formula & space group & system & theory & remark & result \\
\hline
GeSiO4 & P2/c & - & HSE & - & calculated largest gap near E$_{F}$ 4.845 eV; calculated highest occupied to lowest unoccupied eigenvalue gap 4.845 eV \\
BaSrTiSnO6 & Pmm2 & neutral O vacancy (next to 1 Ti), 30-atom cell & r²SCAN & - & calculated largest gap near E$_{F}$ 2.633 eV; calculated highest occupied to lowest unoccupied eigenvalue gap 0.207 eV \\
LaYO3 & P2/m & neutral Y interstitial, 30-atom cell & PBE0 & doubtful: the moment doesn't fit the electron count, so bands are partly filled on this k-mesh & calculated largest gap near E$_{F}$ 4.000 eV; calculated highest occupied to lowest unoccupied eigenvalue gap 0.000 eV; net μ$_{spin}$ per cell 1.5 Bohr magnetons; largest on-site spin moment 0.755 Bohr magnetons \\
Zn$_{4}$SSe$_{3}$ & Cm & substitutional As impurity at the Se site (AsSe) (site 3 of 4), 16.7% As & GGA-PBEsol & - & calculated largest gap near E$_{F}$ 1.040 eV; calculated highest occupied to lowest unoccupied eigenvalue gap 0.000 eV \\